{"formula": "gaseous Cu4Ni2(dmae)4(acac)2(OH)2Cl4", "case": "from the crystal with space group P21/c, 2 formula units per primitive cell", "xc": "r2SCAN on an unrelaxed geometry taken from a crystal", "energy of the broken-symmetry S = 3 state relative to the broken-symmetry S = 1 state [kJ/mol]": 1.0, "energy of the broken-symmetry S = 2 state relative to the broken-symmetry S = 1 state [kJ/mol]": 1.0, "energy of the S = 4 state relative to the broken-symmetry S = 1 state [kJ/mol]": 5.0, "energy of the broken-symmetry S = 0 state relative to the broken-symmetry S = 1 state [kJ/mol]": 80.0, "energy of the S = 5 state relative to the broken-symmetry S = 1 state [kJ/mol]": 287, "energy of the S = 0 state relative to the broken-symmetry S = 1 state [kJ/mol]": 379}